Simulation summary

Calculations on tetragonal CuCo$_5$Ti$_2$ in I4/mmm, no. 139 with EAM (force field) (remark: doubtful: the cell and its end members may not have kept one structure) yield an alloy formation enthalpy from the Pm$\bar{3}$m parent compounds TiCu$_3$ and TiCo$_3$ of 2.793 meV per atom.